Relaxed structures from a DFT study of the reaction Ge* + NbF5(g) → [1 Nb in Ge's place, with 1 F adsorbed]* + GeF4(g) at a top Ge atom (originally bonded to 5 O) on bare rutile GeO2(110)

They can include metastable forms and reference structures, such as a clean host or a free molecule. Learned potentials proposed many of the starting structures, and made any amorphous part.

A slab (FGe63NbO128), relaxed in r2SCAN+rVV10 with the first 96 atoms held:
193
Lattice="13.0533 0 0 -5.9274 10.9367 0 0 0 32.5" pbc="T T F"
O 6.525 0 6
O 9.047 1.367 6
O 11.57 2.734 6
O 1.039 4.101 6
O 3.561 5.469 6
O 6.084 6.836 6
O 8.606 8.203 6
O -1.925 9.57 6
Ge 7.786 0.684 7.066
Ge 10.309 2.051 7.066
Ge -0.222 3.418 7.066
Ge 2.3 4.785 7.066
Ge 4.822 6.152 7.066
Ge 7.345 7.519 7.066
Ge -3.186 8.886 7.066
Ge -0.664 10.253 7.066
O 11.24 0.332 7.162
O 4.332 1.034 7.163
O 0.709 1.699 7.162
O 6.855 2.402 7.163
O 3.231 3.066 7.162
O 9.377 3.769 7.163
O 5.753 4.434 7.162
O -1.154 5.136 7.163
O 8.276 5.801 7.162
O 1.369 6.503 7.163
O -2.255 7.168 7.162
O 3.891 7.87 7.163
O 0.267 8.535 7.162
O 6.414 9.237 7.163
O 2.79 9.902 7.162
O -4.117 10.604 7.163
Ge 13.052 0 7.459
Ge 2.521 1.367 7.459
Ge 5.043 2.734 7.459
Ge 7.566 4.101 7.459
Ge 10.088 5.468 7.459
Ge -0.443 6.835 7.459
Ge 2.079 8.203 7.459
Ge 4.602 9.57 7.459
O 6.525 0 8.44
O 9.047 1.367 8.44
O 11.569 2.734 8.44
O 1.038 4.101 8.44
O 3.561 5.468 8.44
O 6.083 6.835 8.44
O 8.606 8.202 8.44
O -1.925 9.569 8.44
O 13.051 0 9.256
O 2.52 1.367 9.256
O 5.043 2.734 9.256
O 7.565 4.101 9.256
O 10.087 5.468 9.256
O -0.444 6.836 9.256
O 2.079 8.203 9.256
O 4.601 9.57 9.256
Ge 6.524 0 10.282
Ge 9.046 1.367 10.282
Ge 11.569 2.734 10.282
Ge 1.038 4.101 10.282
Ge 3.56 5.468 10.282
Ge 6.083 6.835 10.282
Ge 8.605 8.202 10.282
Ge -1.926 9.569 10.282
O 4.682 0.388 10.39
O 10.889 0.978 10.391
O 7.204 1.756 10.39
O 0.358 2.345 10.391
O 9.727 3.123 10.39
O 2.88 3.713 10.391
O -0.804 4.49 10.39
O 5.403 5.08 10.391
O 1.718 5.857 10.39
O 7.925 6.447 10.391
O 4.241 7.224 10.39
O -2.606 7.814 10.391
O 6.763 8.591 10.39
O -0.083 9.181 10.391
O -3.768 9.958 10.39
O 2.439 10.548 10.391
Ge 1.259 0.683 10.512
Ge 3.781 2.051 10.512
Ge 6.304 3.418 10.512
Ge 8.826 4.785 10.512
Ge -1.705 6.152 10.512
Ge 0.818 7.519 10.512
Ge 3.34 8.886 10.512
Ge 5.862 10.253 10.512
O 13.051 0 11.677
O 2.52 1.367 11.677
O 5.043 2.734 11.677
O 7.565 4.101 11.677
O 10.087 5.468 11.677
O -0.444 6.835 11.677
O 2.079 8.202 11.677
O 4.601 9.569 11.677
O 1.032 4.107 12.241
O -1.927 9.578 12.241
O 6.519 0.007 12.255
O 9.041 1.378 12.253
O -1.488 2.743 12.255
O 3.582 5.487 12.255
O 6.078 6.845 12.266
O 8.578 8.195 12.255
Ge 7.781 0.691 13.415
Ge 10.303 2.058 13.415
Ge -0.223 3.419 13.415
Ge 2.31 4.788 13.379
Ge -3.195 8.879 13.379
Ge -0.666 10.254 13.416
O 11.203 0.4 13.514
O 4.368 0.981 13.55
O 0.681 1.761 13.517
O 3.197 3.113 13.525
O 5.728 4.49 13.547
O -1.129 5.076 13.55
O 8.242 5.853 13.547
Ge 4.854 6.18 13.487
O 1.396 6.45 13.535
O -2.276 7.221 13.525
Ge 7.303 7.507 13.487
O 0.23 8.591 13.517
O 2.752 9.969 13.514
O -4.089 10.552 13.535
Ge -0.003 0.013 13.611
Ge 2.522 1.365 13.645
O 6.884 2.349 13.553
Ge 5.04 2.743 13.646
O 9.404 3.715 13.553
Ge 10.081 5.475 13.646
Ge -0.443 6.832 13.645
O 3.903 7.832 13.554
Ge 2.068 8.21 13.611
O 6.438 9.206 13.555
Ge 4.594 9.582 13.613
Ge 7.559 4.112 13.661
O 3.54 5.427 14.647
O -4.402 8.197 14.647
O 9.051 1.358 14.681
O 11.566 2.711 14.685
O 1.033 4.091 14.657
O -1.915 9.568 14.657
O 0.617 10.926 14.685
O 6.055 6.886 14.76
O -0.01 0.078 15.454
O 2.519 1.361 15.492
O 5.029 2.76 15.494
O 7.558 4.113 15.509
O 10.073 5.494 15.494
O -0.438 6.833 15.492
O 2.018 8.251 15.454
O 4.574 9.619 15.46
Ge 0.997 4.085 16.449
Ge 3.516 5.353 16.422
Ge -4.327 8.176 16.422
Ge -1.89 9.595 16.45
Ge 6.547 0.002 16.48
Ge 9.034 1.39 16.471
Ge 11.555 2.716 16.48
O 4.017 7.086 16.648
O 7 8.703 16.649
O 4.738 0.348 16.749
O -0.801 4.42 16.749
O 1.714 5.758 16.749
Ge 3.265 8.855 16.743
O -3.683 9.908 16.749
Ge 5.928 10.298 16.742
O 10.832 0.986 16.832
O 7.241 1.689 16.781
O 0.312 2.396 16.788
O 9.762 3.056 16.782
O 2.8 3.71 16.76
O 5.285 5.151 16.821
O 7.929 6.584 16.821
O -2.56 7.88 16.76
O -0.101 9.247 16.788
O 2.464 10.599 16.832
Ge 1.293 0.685 16.87
Ge 3.794 2.038 16.867
Ge 6.266 3.484 16.87
Ge 8.79 4.852 16.87
Ge -1.702 6.134 16.867
Ge 0.797 7.491 16.87
Nb 5.909 7.156 17.062
O 4.88 9.054 17.711
O -0.009 0.025 17.909
O 2.543 1.349 17.945
O 5.045 2.727 17.937
O 7.545 4.136 17.936
O 10.091 5.462 17.937
O -0.442 6.806 17.945
O 2.061 8.221 17.909
F 6.073 6.853 18.855

A slab (FGe63NbO128), relaxed in r2SCAN+rVV10 with the first 96 atoms held:
193
Lattice="13.0533 0 0 -5.9274 10.9367 0 0 0 32.5" pbc="T T F"
O 6.525 0 6
O 9.047 1.367 6
O 11.57 2.734 6
O 1.039 4.101 6
O 3.561 5.469 6
O 6.084 6.836 6
O 8.606 8.203 6
O -1.925 9.57 6
Ge 7.786 0.684 7.066
Ge 10.309 2.051 7.066
Ge -0.222 3.418 7.066
Ge 2.3 4.785 7.066
Ge 4.822 6.152 7.066
Ge 7.345 7.519 7.066
Ge -3.186 8.886 7.066
Ge -0.664 10.253 7.066
O 11.24 0.332 7.162
O 4.332 1.034 7.163
O 0.709 1.699 7.162
O 6.855 2.402 7.163
O 3.231 3.066 7.162
O 9.377 3.769 7.163
O 5.753 4.434 7.162
O -1.154 5.136 7.163
O 8.276 5.801 7.162
O 1.369 6.503 7.163
O -2.255 7.168 7.162
O 3.891 7.87 7.163
O 0.267 8.535 7.162
O 6.414 9.237 7.163
O 2.79 9.902 7.162
O -4.117 10.604 7.163
Ge 13.052 0 7.459
Ge 2.521 1.367 7.459
Ge 5.043 2.734 7.459
Ge 7.566 4.101 7.459
Ge 10.088 5.468 7.459
Ge -0.443 6.835 7.459
Ge 2.079 8.203 7.459
Ge 4.602 9.57 7.459
O 6.525 0 8.44
O 9.047 1.367 8.44
O 11.569 2.734 8.44
O 1.038 4.101 8.44
O 3.561 5.468 8.44
O 6.083 6.835 8.44
O 8.606 8.202 8.44
O -1.925 9.569 8.44
O 13.051 0 9.256
O 2.52 1.367 9.256
O 5.043 2.734 9.256
O 7.565 4.101 9.256
O 10.087 5.468 9.256
O -0.444 6.836 9.256
O 2.079 8.203 9.256
O 4.601 9.57 9.256
Ge 6.524 0 10.282
Ge 9.046 1.367 10.282
Ge 11.569 2.734 10.282
Ge 1.038 4.101 10.282
Ge 3.56 5.468 10.282
Ge 6.083 6.835 10.282
Ge 8.605 8.202 10.282
Ge -1.926 9.569 10.282
O 4.682 0.388 10.39
O 10.889 0.978 10.391
O 7.204 1.756 10.39
O 0.358 2.345 10.391
O 9.727 3.123 10.39
O 2.88 3.713 10.391
O -0.804 4.49 10.39
O 5.403 5.08 10.391
O 1.718 5.857 10.39
O 7.925 6.447 10.391
O 4.241 7.224 10.39
O -2.606 7.814 10.391
O 6.763 8.591 10.39
O -0.083 9.181 10.391
O -3.768 9.958 10.39
O 2.439 10.548 10.391
Ge 1.259 0.683 10.512
Ge 3.781 2.051 10.512
Ge 6.304 3.418 10.512
Ge 8.826 4.785 10.512
Ge -1.705 6.152 10.512
Ge 0.818 7.519 10.512
Ge 3.34 8.886 10.512
Ge 5.862 10.253 10.512
O 13.051 0 11.677
O 2.52 1.367 11.677
O 5.043 2.734 11.677
O 7.565 4.101 11.677
O 10.087 5.468 11.677
O -0.444 6.835 11.677
O 2.079 8.202 11.677
O 4.601 9.569 11.677
O 1.038 4.107 12.245
O 6.082 6.837 12.22
O -1.93 9.572 12.245
O 6.518 0.01 12.259
O 9.041 1.378 12.254
O -1.489 2.745 12.259
O 3.588 5.482 12.262
O 8.579 8.187 12.262
Ge 7.786 0.683 13.419
Ge 10.308 2.05 13.419
Ge -0.218 3.42 13.418
Ge 2.317 4.795 13.393
Ge -3.205 8.876 13.393
Ge -0.669 10.25 13.418
O 11.202 0.4 13.53
O 4.365 0.979 13.543
O 0.678 1.758 13.531
O 3.198 3.113 13.525
O -1.126 5.078 13.543
Ge 4.868 6.191 13.481
O 1.395 6.452 13.541
O -2.277 7.221 13.525
Ge 7.286 7.501 13.481
O 3.899 7.837 13.545
O 0.234 8.592 13.531
O 6.436 9.212 13.545
O 2.753 9.97 13.53
O -4.09 10.554 13.541
Ge 13.048 0.007 13.625
O 6.893 2.351 13.569
Ge 5.038 2.737 13.61
O 9.398 3.709 13.569
Ge 7.559 4.112 13.637
O 5.738 4.473 13.554
Ge -2.966 5.474 13.61
O 8.25 5.835 13.555
Ge 2.075 8.208 13.625
Ge 4.599 9.573 13.636
Ge 2.519 1.365 13.65
Ge -0.442 6.835 13.65
O 6.537 0.001 14.69
O 9.049 1.363 14.681
O 11.56 2.724 14.69
O 1.037 4.095 14.66
O 3.552 5.438 14.661
O 6.068 6.862 14.683
O -4.419 8.193 14.661
O -1.92 9.567 14.66
O -0.008 0.047 15.474
O 2.519 1.365 15.502
O 5.013 2.738 15.459
O -2.954 5.495 15.46
O -0.441 6.835 15.502
O 2.042 8.233 15.474
O 4.583 9.604 15.489
O 7.559 4.112 15.572
Ge 3.542 5.381 16.442
Ge -4.365 8.171 16.442
Ge 6.541 0.005 16.486
Ge 9.036 1.387 16.468
Ge 11.555 2.723 16.486
Ge 1.008 4.094 16.453
Ge -1.903 9.591 16.453
Ge 6.185 3.445 16.739
Ge 8.867 4.899 16.739
O 4.731 0.351 16.755
O 10.826 1.015 16.831
O 7.235 1.733 16.778
O 0.317 2.407 16.774
O 9.729 3.085 16.778
O 2.817 3.722 16.765
O -0.8 4.428 16.755
O 5.322 5.105 16.832
O 1.71 5.761 16.754
O 7.948 6.528 16.832
O 4.02 7.062 16.799
O -2.579 7.872 16.765
O 7.019 8.687 16.799
Ge 3.295 8.828 16.79
O -0.112 9.249 16.774
O -3.683 9.913 16.754
Ge 5.935 10.259 16.79
O 2.442 10.621 16.831
Ge 1.276 0.679 16.879
Ge 3.763 2.027 16.883
Ge -1.676 6.154 16.883
Ge 0.811 7.502 16.879
Nb 5.935 7.108 17.384
O 4.835 9.138 17.798
O -0.032 0.076 17.932
O 5.065 2.709 17.916
F 7.552 4.125 17.944
O 10.096 5.434 17.916
O 2.03 8.268 17.932
O 2.523 1.353 17.962
O -0.434 6.825 17.963
O 6.087 6.827 19.036
